Simulation summary

RPBE//rev-vdW-DF2 predicts that the reaction CH3CH(CH3)OH* → CH3C(CH3)OH* + H* on Ru(0001) precovered with 1.9 (EtCp) per nm² (1.59 nm² cell) (remark: any barrier to entering the layer is left out) has an E_TS − E(gas-phase reactant) of 1.76 eV.